HSE06+D3 predicts that C4H6N6O3 in C2/c (+2.4% biaxial strain in the (001) plane) has a theoretical band gap of 3.62 eV.
r2SCAN gives Ba₂Au₃Pb₄As in #115 a bulk modulus B of 51 GPa.
PBEsol predicts that HfTiSi₂O₈ in #119 (at the lattice parameters of HfSnSi₂O₈) (remark: without LO-TO splitting) has a highest-frequency Γ mode without LO–TO splitting of 988 cm⁻¹.
AM05 gives Zr₂Fe₂In in #127 (remark: doubtful: it includes the strain energy of another functional's geometry) a ΔEf of -0.21 eV per atom.
HSE12s predicts that FeGaO₄ in #109 has a largest atomic spin magnetic moment of 3.115 Bohr magnetons.
optB86b-vdW gives TiCoNi₂Ge₂ in #99 a theoretical band gap of 0.00 eV.
PBEsol predicts that ScSbSTe₂ in #44 has a crystallographic density Dx of 5.295 g/cm^3, an average nearest-neighbor distance of 2.768 Å, a lattice parameter a of 3.857 Å, a cell parameter along the b axis of 5.307 Å, a unit cell dimension c of 27.82 Å and an average of the 6 shortest interatomic distances from the Sc site of 2.738 Å.
PBEsol gives Al₅P₂AsSb₂ in #119 (remark: doubtful) a hole conductivity effective mass (directional harmonic mean) of 0.263 mₑ.
PET-OMat-S (machine-learned potential) predicts that Hf₂Ti₆SiGe₃ in #5 has an atomic volume of 17.0 A^3/atom.
r2SCAN predicts that Y3Ru2Sn in P4/mmm (remark: without LO-TO splitting) has a highest-frequency Γ mode without LO–TO splitting of 220 cm⁻¹.
PBEsol predicts that Mg₃WNi₁₂ in #123 has a density of states within about 0.4 eV of the Fermi energy of 0.962 states/eV per atom, a spin polarisation near the Fermi level of -30.24 % and a largest atomic spin magnetic moment of 0.441 Bohr magnetons.
HISS predicts that C₂H₆S₂ in #19 ([100]–[010] shear strain: +3%) has a theoretical minimum direct energy gap of 6.080 eV and a hole conductivity effective mass (directional harmonic mean) of 3.288 mₑ.
HSE06+D3 gives bcc argon (remark: doubtful) a hole conductivity effective mass (directional harmonic mean) of 3.574 mₑ.
LDA predicts that UFe₂Si₂ in #139 ((001) biaxial strain, ε = +1.5%) has an atomic volume of 13.9 A^3/atom.
HSE06 gives ScAu₃O₆ in #2 a theoretical band gap of 2.51 eV.
r2SCAN predicts that Ba2UMnO6 in Fm-3m has a largest atomic spin magnetic moment of 4.058 Bohr magnetons.
PBEsol predicts that LuVPO in #51 ((100) biaxial strain, ε = +2%) has an atomic volume of 16.6 A^3/atom.
rVV10 gives Ag₄InSn₂Sb in #139 a density of states within about 0.2 eV of the Fermi energy of 0.514 states/eV per atom.
SOGGA gives In2Al4As5Bi in P3m1 an atomic volume of 25.8 A^3/atom.
HSE06 gives PdTe₂ (palladium ditelluride) in #164 ([0001]–[11̄00] shear strain: +1.5%) a density of states within about 0.2 eV of the Fermi energy of 0.371 states/eV per atom, a ⟨vF⟩ of 6.670 10⁵ m/s, a total energy per atom referenced to zero strain of 0.572 meV atom⁻¹ and a σ_shear of 0.440 GPa.
PBEsol+DMFT gives Mn₃Sn in #223 (remark: not the ground state) a largest long-lived d-shell local moment in the paramagnetic state of 3.505 Bohr magnetons and a largest equal-time local magnetic moment of any d shell of 3.656 Bohr magnetons.
rVV10 predicts that C₇H₉NO₂Se in #1 ([001] axis strained uniaxially by +1.2%) (remark: doubtful: the cell isn't fully relaxed) has an atomic volume of 9.9 A^3/atom.
PET-OMAD-S (machine-learned potential) gives Ti₂VSi₂ in #127 an atomic volume of 14.2 A^3/atom.
PET-OMAD-S (machine-learned potential) predicts that ordered ScTe₀.₅Se₀.₅ in #123 has an atomic volume of 22.1 A^3/atom.
MACE-MPA-0+D3(BJ) (machine-learned potential) predicts that C30H10F6N2O4S2 in P21/c (at 4 GPa) (remark: without LO-TO splitting) has a highest-frequency Γ mode without LO–TO splitting of 3218 cm⁻¹.
HSE06 predicts that Sn₃Cl₂Br₄ in #164 has a theoretical band gap of 2.87 eV.
r2SCAN+D3(BJ)-ATM predicts that Ta₃VO₈ in #121 has a magnetization M of 0.33 μB/atom.
r2SCAN gives Co₄AuSn₅ in #123 a density of states within about 0.2 eV of the Fermi energy of 0.532 states/eV per atom, a spin polarisation near the Fermi level of -12.09 % and a largest atomic spin magnetic moment of 1.096 Bohr magnetons.
r2SCAN predicts that Cu₂CdIn₂Se₅ in #8 ((001) biaxial strain, ε = +1.6%) has a total energy per atom referenced to zero strain of 2.614 meV atom⁻¹ and an average in-plane stress (tensile positive) of 1.018 GPa.
HSE06 predicts that MnFeSn in Pnma (-2.4% biaxial strain in the (001) plane) has a theoretical band gap of 0.00 eV.
PBEsol gives KIrO₂ in #164 a Debye temperature from elastic constants of 349.2 K.
PBEsol gives MnFe2Pd2Ni7 in Pmm2 (+3% biaxial strain in the (001) plane) a longest Pd–X distance (X = first-shell neighbor) of 2.614 Å and an ε⊥ (normal to the (001) plane) of -3.595 %.